{"compound": "Cs3VO4 (cesium vanadium oxide)", "space_group": "P21/m", "method": "r²SCAN", "theoretical density [g/cm3]": 4.59, "cohesive energy of the solid [eV/atom]": 4.61}
{"compound": "RuB2 (ruthenium boride)", "space_group": "R-3m", "method": "vdW-DF3-opt2", "theoretical density [g/cm3]": 7.63, "ΔE vs. competing phases [meV atom⁻¹]": 77, "density of states at the Fermi level [per eV per atom]": 0.53, "observed": "RuB2 (Pmmn): density = 7.567 g/cm³ (X-ray)"}
{"compound": "Ba3GeTe5", "space_group": "Pnma", "method": "r²SCAN+rVV10", "theoretical density [g/cm3]": 5.51, "ΔE vs. competing phases [meV atom⁻¹]": 35, "cohesive energy of the solid [eV/atom]": 4.01}
{"compound": "AlGe2Si2As", "space_group": "Imm2", "method": "r²SCAN", "theoretical density [g/cm3]": 3.84, "ΔE vs. competing phases [meV atom⁻¹]": 42, "cohesive energy of the solid [eV/atom]": 4.09}
{"compound": "InGe3P", "space_group": "Imm2", "method": "r²SCAN+rVV10", "theoretical density [g/cm3]": 5.08, "ΔE vs. competing phases [meV atom⁻¹]": 35, "cohesive energy of the solid [eV/atom]": 3.78}
{"compound": "KPrCdS3 (potassium praseodymium cadmium sulfide)", "space_group": "R3m", "method": "r²SCAN", "theoretical density [g/cm3]": 3.92, "ΔE vs. competing phases [meV atom⁻¹]": 27}
{"compound": "Ba4YBi2TaO12", "space_group": "R3", "method": "r²SCAN", "theoretical density [g/cm3]": 7.50, "ΔE vs. competing phases [meV atom⁻¹]": 9, "cohesive energy of the solid [eV/atom]": 5.67}
{"compound": "ZrTi2O3 (zirconium titanium oxide)", "space_group": "P-62m", "method": "r²SCAN+U", "theoretical density [g/cm3]": 5.79, "ΔE vs. competing phases [meV atom⁻¹]": 77, "density of states at the Fermi level [per eV per atom]": 0.06}